Calculated properties

Si nitride Si-N bond cleavage by H₂F₃⁻ (Si(NH₂)₃-N(SiH₃)₂ cluster, aqueous phase), 3 added explicit waters, c(etchant) = 1 mol/L, along the associative path
functional: ωB97M-V/SMD//B3LYP-D4
remark: this method missed its lab check; probably overstates the barrier, as another protonated group would leave first; ωB97M-V's Si-N barriers are far below those from measured etch rates
Gibbs free energy barrier at 25 °C (largest rise from the reactants or any preceding minimum, including off-path minima): 79.4 kJ/mol
base-10 logarithm of the per-bond Eyring rate in s⁻¹ at 25 °C and an etchant concentration of 1 mol L⁻¹: -1.1

the gas-phase reaction Ta(NtBu)H(NEt2)2 → Ta(NtBu)(NEt2) + HNEt2
functional: PBE0-D3(BJ)
remark: not checked against measurements
reaction enthalpy at 298 K: 335.7 kJ/mol
entropy change of the reaction at 298 K and 1 bar: 200 J/(mol K)

Cu-terminated θ-CuAl2(100) with a flat, clean surface, primitive surface cell
functional: r2SCAN + Boltzmann transport
remark: this method missed its lab check on pure metals
surface diffuseness 1 − p (0 = fully specular): 0.441
surface-scattering contribution to the resistivity–thickness product per surface, thick-film limit, averaged over current directions: 6.43 μΩ cm nm
dρ/d(1/t) per surface in the thick-film limit, J ∥ [001]: 5.73 μΩ cm nm
dρ/d(1/t) per surface in the thick-film limit, J ∥ [010]: 7.14 μΩ cm nm
unrelaxed 1 − p, with p the Fuchs specularity parameter (0 for specular reflection): 0.378
resistivity size-effect coefficient per surface, Δρ × t, thick-film limit, diffuse limit (p = 0): 14.59 μΩ cm nm

aqueous [Cu(CH₃O₃S)(H₂O)₃] complex, roughly tetrahedral, singlet, ligand bound by 1 sulfuryl O; ligand, in any protonation state: methanesulfonate
functional: B3LYP-D4/C-PCM with no outer waters
bond length from Cu to the ligand's sulfuryl O: 2.352 Å
distance from Cu to the nearest coordinated water oxygen: 2.039 angstrom
greatest copper–oxygen bond length to an aqua ligand: 2.258 angstrom

hydroxylated (1̄11) face of monoclinic-phase HfO₂ bearing 2.3 terminal and 2.3 bridging OH groups per square nanometer, Si atom (bonded to 3 H and N; one of 2 alike) of intact adsorbed trisilylamine, surface concentration Γ = 0.76 nm⁻²
functional: r2SCAN ΔSCF on r2SCAN+rVV10 geometries
remark: its lab check passed, but had no case like this
silicon 2p3/2 ionisation energy referred to the adsorbate-free surface's vacuum level after calibration against a single measured line: 105.50 eV

HCl adsorbed on the clean GaN(101̄0) surface, coverage 1.01 per nm², reacted: split into Cl (on Ga) and H (on N), 1 Cl-H bond opened
functional: r2SCAN+rVV10
shortest bond from adsorbate Cl to surface Ga: 2.17 angstrom
shortest bond from adsorbate H to surface N: 1.02 angstrom

gas-phase dissociative electron attachment e⁻ + AlMe(OH)2 → AlMe(OH)⁻ + OH
functional: CCSD(T)//ωB97X-D3(BJ)
remark: not checked against measurements
thermodynamic threshold energy at 0 K: 4.46 eV

a-In–Ga–Zn–O with cation ratio In:Ga:Zn = 1:3:6, O atom (neighbours Zn at 1.90 Å (which has 5 O), Zn at 1.91 Å (4 O), Zn at 1.97 Å (4 O), Zn at 2.02 Å (4 O)), lower-energy rearrangement of defect-free quenched sample 4, with a broadening of 1 eV, photon energies calibrated to the peak measured for ZnO
functional: r2SCAN with a full core hole
remark: such values missed their lab check; a learned potential made the glass
E_onset (O K-edge, σ = 0.25 Mb): 532.46 eV
O K-edge XAS centroid (528–548 eV): 538.90 eV
position of the 1st of 3 absorption peaks at the O K edge: 534.3 eV
photon energy of O K-edge absorption peak 2 of 3: 536.7 eV
energy position of peak 3 of 3 in the O K-edge absorption spectrum: 546.3 eV

monoclinic P21/c Hf₀.₇₅Zr₀.₂₅O₂ with 3.12% cation-site Sr doping and 1.56% of O sites vacant for charge compensation, zero pressure, one Hf₂₃Zr₈SrO₆₃ SQS
functional: LDA
remark: not checked against measurements
mean optical dielectric constant: 5.01

β-phase Si₃N₄ (0001) surface with areal densities of 6.0 NH₂/nm² and 6.0 NH/nm², band of the Si-N stretch of NH2 bonded to Si (mixed with the motion of the slab's own bonds; 2 modes per cell) at the reacting site before the step N-H* + Hf(MeCp)2Me(OMe) → N-Hf(MeCp)2(OMe)* + CH4, in-plane cell area of 1.5 nm²
functional: r2SCAN+rVV10
remark: such values missed their lab check in r2SCAN+rVV10
ω_harm (lowest mode of the band): 834 1/cm
position of the band's highest-lying mode in the harmonic approximation: 841 1/cm
harmonic wavenumber ν̃ probed by a surface-normal electric field: 841 1/cm
harmonic vibrational frequency (E ∥ surface): 835 1/cm

gaseous ReH4, name: rhenium tetrahydride
functional: ωB97M-V//ωB97X-D3(BJ)
cation relaxation energy (E_relaxed − E_neutral geometry): -0.02 eV
energy change on structural relaxation of the anion after vertical electron attachment: -0.23 eV

gas-phase silylation Ti(N(CH3)2)3Cp + SiH4 → Ti(N(CH3)2)3(SiH3) + CpH
functional: transition-state theory with Eckart tunneling on ωB97M-V//ωB97X-D3(BJ)
remark: not checked against measurements
log10 of the per-collision reaction probability at 100 °C in the high-pressure limit: -38.7
log10 of the per-collision reaction probability at 200 °C in the high-pressure limit: -31.5
log10 of the per-collision reaction probability at 300 °C in the high-pressure limit: -26.7
log10 of the per-collision reaction probability at 400 °C in the high-pressure limit: -23.4

aqueous cleavage of the Ti-N bond of Ti(OH)3-NHTi(OH)3 (a cluster model of the oxidised surface of a nitride of Ti) by NH2OH (by its O), microsolvated by 3 extra waters, 1 mol/L etchant, metal binds the entering ligand first
functional: ωB97M-V/SMD//B3LYP-D4
remark: this method missed its lab check; in ωB97M-V/SMD it lies below a neighboring minimum, so is no barrier from that side; includes the metal's uptake of water; the metal may hold too few waters; forms with a further bridge, which can be much lower, were left out
first transition-state free energy referenced to the reactants at infinite separation (titanium–oxygen bond formation, 25 °C): -0.9 kJ/mol
Gibbs free energy of the second transition state (H transfer) relative to the separated reactants at 25 °C: -5.2 kJ/mol

O vacancy near the amorphous Al₂O₃/β-Ga₂O₃(2̄01) interface, 3.1 Å into the amorphous Al2O3 from interface 1, total charge +1, reaction: H in the O vacancy → the vacancy + H on a nearby anion
functional: HSE06
remark: one path at one site in one model; not checked against measurements
reverse activation energy: 0.18 eV

amorphous InGaZnO4 of low density (5.24 g/cm³), Ga atom (bonded to 4 O at 1.83 to 1.91 Å), defect-free, quenched sample 1
functional: LAK on r2SCAN geometries
remark: such values missed their lab check; a learned potential made the glass
nuclear quadrupole coupling constant C_Q of ⁷¹Ga: -11.3 MHz

gas-phase reaction Se(NEtMe)2 + H2O → Se(NEtMe)(OH) + HNEtMe
functional: transition-state theory on PBE0-D3(BJ)
remark: not checked against measurements; the barrier from the reactants' complex may be much higher
log10 of the pseudo-first-order rate constant in s⁻¹ at 100 Pa of co-reactant and 200 °C: -10.5
log10 of the pseudo-first-order rate constant in s⁻¹ at 100 Pa of co-reactant and 300 °C: -8.3
log10 of the pseudo-first-order rate constant in s⁻¹ at 100 Pa of co-reactant and 400 °C: -6.8